DFT results

the gas-phase protolysis MoOF4 + (CH3)3CNH2 → MoO((CH3)3CNH)F3 + HF was studied in transition-state theory with Eckart tunneling on ωB97M-V//ωB97X-D3(BJ) (remark: this method missed its lab check on rates), where its log10 of the reaction probability per collision (100 °C, high-pressure limit) equals -9.0, its log10 of the reaction probability per collision (200 °C, high-pressure limit) equals -8.3, its log10 of the reaction probability per collision (300 °C, high-pressure limit) equals -7.9 and its log10 of the reaction probability per collision (400 °C, high-pressure limit) equals -7.5.

Within transition-state theory with Eckart tunneling on ωB97M-V//ωB97X-D3(BJ), the gas-phase oxidative addition Pt(CH3)2(cod) + SiH2Cl2 → Pt(SiH2Cl)(CH3)2(cod)Cl (cod: 1,5-cyclooctadiene) (remark: this method missed its lab check on rates; part of the path wasn't followed, so the barrier may be higher; may be far slower at low pressure) is found to have a log10 of the reaction probability per collision (100 °C, high-pressure limit) of -18.4, a log10 of the reaction probability per collision (200 °C, high-pressure limit) of -15.7, a log10 of the reaction probability per collision (300 °C, high-pressure limit) of -14.0 and a log10 of the reaction probability per collision (400 °C, high-pressure limit) of -12.8.

Within transition-state theory with Eckart tunneling on ωB97M-V//ωB97X-D3(BJ), the gas-phase reaction Cu(acac)2 + SiCl4 → Cu(acac)Cl + SiCl3OC(CH3)(CHC(CH3)(O)) (acac: acetylacetonate) (remark: not checked against measurements) is found to have a log10 of the reaction probability per collision (100 °C, high-pressure limit) of -11.8, a log10 of the reaction probability per collision (200 °C, high-pressure limit) of -10.6, a log10 of the reaction probability per collision (300 °C, high-pressure limit) of -9.8 and a log10 of the reaction probability per collision (400 °C, high-pressure limit) of -9.3.

Within transition-state theory with Eckart tunneling on ωB97M-V//ωB97X-D3(BJ), TiBr4 + PH3 → Ti(PH2)Br3 + HBr (gas-phase protonolysis) (remark: this method missed its lab check on rates) is found to have a log10 of the reaction probability per collision (100 °C, high-pressure limit) of -24.9, a log10 of the reaction probability per collision (200 °C, high-pressure limit) of -20.4, a log10 of the reaction probability per collision (300 °C, high-pressure limit) of -17.4 and a log10 of the reaction probability per collision (400 °C, high-pressure limit) of -15.2.

the gas-phase oxidative addition RhCp(CO) + H2S → RhHCp(SH)(CO) was studied in transition-state theory with Eckart tunneling on ωB97M-V//ωB97X-D3(BJ) (remark: this method missed its lab check on rates; in ωB97M-V at 300 °C it's limited by collisions, so only an upper bound; overstated, as the saddle lies below the reactants; may be far slower at low pressure), where its log10 of the reaction probability per collision (100 °C, high-pressure limit) equals 0.0, its log10 of the reaction probability per collision (200 °C, high-pressure limit) equals 0.0, its log10 of the reaction probability per collision (300 °C, high-pressure limit) equals 0.0 and its log10 of the reaction probability per collision (400 °C, high-pressure limit) equals 0.0.

Within transition-state theory with Eckart tunneling on ωB97M-V//ωB97X-D3(BJ), the gas-phase silylation Cu(iPr-amd) + Si2H6 → Cu(SiH3) + SiH3N(C(CH3)(NCH(CH3)2))(CH(CH3)2) (iPr-amd: N,N'-diisopropylacetamidinate) (remark: not checked against measurements; overstated, as the saddle lies below the reactants) is found to have a log10 of the reaction probability per collision (100 °C, high-pressure limit) of -0.9, a log10 of the reaction probability per collision (200 °C, high-pressure limit) of -2.0 and a log10 of the reaction probability per collision (300 °C, high-pressure limit) of -2.7.

Within transition-state theory with Eckart tunneling on ωB97M-V//ωB97X-D3(BJ), Al(CH3)2Cl + TiCl4 → Al(CH3)Cl2 + Ti(CH3)Cl3 (gas-phase ligand exchange) (remark: not checked against measurements; part of the path wasn't followed, so the barrier may be higher; overstated, as the saddle lies below the reactants) is found to have a log10 of the reaction probability per collision (100 °C, high-pressure limit) of -4.6, a log10 of the reaction probability per collision (200 °C, high-pressure limit) of -4.7, a log10 of the reaction probability per collision (300 °C, high-pressure limit) of -4.8 and a log10 of the reaction probability per collision (400 °C, high-pressure limit) of -4.9.

Within transition-state theory with Eckart tunneling on ωB97M-V//ωB97X-D3(BJ), the gas-phase protolysis Al(CH3O)2(CH3) + CH3OH → Al(CH3O)3 + CH4 (remark: this method missed its lab check on rates; overstated, as the saddle lies below the reactants) is found to have a log10 of the reaction probability per collision (100 °C, high-pressure limit) of -4.2, a log10 of the reaction probability per collision (200 °C, high-pressure limit) of -4.4, a log10 of the reaction probability per collision (300 °C, high-pressure limit) of -4.5 and a log10 of the reaction probability per collision (400 °C, high-pressure limit) of -4.6.

Within transition-state theory with Eckart tunneling on ωB97M-V//ωB97X-D3(BJ), the oxidative addition reaction CuI + CH4 → CuH(CH3)I in the gas phase (remark: this method missed its lab check on rates; needs a change of spin, so may be far slower; may be far slower at low pressure; a path in another spin may be far faster) is found to have a log10 of the reaction probability per collision (100 °C, triplet path, high-pressure limit) of -52.2, a log10 of the reaction probability per collision (200 °C, triplet path, high-pressure limit) of -41.5, a log10 of the reaction probability per collision (300 °C, triplet path, high-pressure limit) of -34.4 and a log10 of the reaction probability per collision (400 °C, triplet path, high-pressure limit) of -29.4.

Within transition-state theory with Eckart tunneling on ωB97M-V//ωB97X-D3(BJ), the gas-phase protolysis MoCp2Cl2 + HI → MoCpCl2I + CpH (remark: this method missed its lab check on rates; needs a change of spin, so may be far slower) is found to have a log10 of the reaction probability per collision (100 °C, triplet path, high-pressure limit) of -25.2, a log10 of the reaction probability per collision (200 °C, triplet path, high-pressure limit) of -20.7, a log10 of the reaction probability per collision (300 °C, triplet path, high-pressure limit) of -17.8 and a log10 of the reaction probability per collision (400 °C, triplet path, high-pressure limit) of -15.7.

MoF5I + HI → MoF4I2 + HF (gas-phase protonolysis) was studied in transition-state theory with Eckart tunneling on ωB97M-V//ωB97X-D3(BJ) (remark: this method missed its lab check on rates), where its log10 of the reaction probability per collision (100 °C, high-pressure limit) equals -15.7, its log10 of the reaction probability per collision (200 °C, high-pressure limit) equals -13.2, its log10 of the reaction probability per collision (300 °C, high-pressure limit) equals -11.6 and its log10 of the reaction probability per collision (400 °C, high-pressure limit) equals -10.4.

the gas-phase protolysis RuCp2 + CH3CH2OH → Ru(CH3CH2O)Cp + CpH was studied in transition-state theory with Eckart tunneling on ωB97M-V//ωB97X-D3(BJ) (remark: this method missed its lab check on rates), where its log10 of the reaction probability per collision (100 °C, high-pressure limit) equals -33.6, its log10 of the reaction probability per collision (200 °C, high-pressure limit) equals -27.4, its log10 of the reaction probability per collision (300 °C, high-pressure limit) equals -23.4 and its log10 of the reaction probability per collision (400 °C, high-pressure limit) equals -20.6.